Simulation summary

## InGaZnO₄ (amorphous, low density, 5.24 g/cm³), O atom (bonded to 2 In and 2 Zn; 2.69 Å from the defect) at interstitial H (charge -1; as H on metal; nearest metals Ga at 1.6 Å, Zn at 1.8 Å, Ga at 3.0 Å, Zn at 3.2 Å and Ga at 3.3 Å)
r²SCAN results
remark: such values missed their lab check; a learned potential made the glass; usually not the lowest form at this charge
¹⁷O quadrupole coupling C_Q (eQV_zz/h): -2.51 MHz
η_Q: 0.63